Calculated properties

Calculations on BaSrSn2S4 in P2/m, No. 10 (on the lattice of BaSrSn2Se4) with PBEsol (remark: doubtful) yield a relative permittivity ε_r (electronic contribution, averaged over directions) of 7.935 and an orientationally averaged refractive index in the long-wavelength limit of 2.817.